| formula | space group | system | method | remark | CBM effective mass [m_0] |
|---|---|---|---|---|---|
| ZrMo2O8 | - | 2D sheet, biaxial strain ε_∥ = +1% | DFT-r2SCAN | - | 0.66 |
| orthorhombic KLaZr2O6 | Pmm2, no. 25 | - | PBE+U | doubtful | 0.65 |
| Sr2CdP2 | Ibam | on the lattice of Sr2ZnP2 | mBJ | - | 0.60 |
| LiCuO | I4/mmm | +3.38% shear strain between [110] and [001] | GLLB-SC | - | 0.77 |
| monoclinic InAl2As3 | Cm, no. 8 | - | DFT-PBE | - | 0.08 |
| tetragonal ordered Cs0.5Rb0.5Cl0.75Br0.25 | P4mm, no. 99 | - | DFT-PBEsol | - | 0.35 |
| orthorhombic BiOBr | Pnma, no. 62 | - | DFT-r2SCAN | - | 0.59 |
| ZnTeO4 | F-43m | - | DFT-PBE | - | 0.23 |
| rhombohedral ordered CdS0.5Se0.5 | R3m, no. 160 | - | optB86b-vdW+U | - | 0.07 |
| LuAgS2 | I41/amd | +0.8% biaxial strain in the (100) plane | DFT-PBEsol | - | 0.25 |
| orthorhombic GaAl2N3 | C222, no. 21 | (100) in-plane biaxial strain of +2% | DFT-PBEsol | doubtful | 0.26 |
| In2GaAlP4 | R3m | on the lattice of In2GaAlAs4 | DFT-PBEsol | - | 0.05 |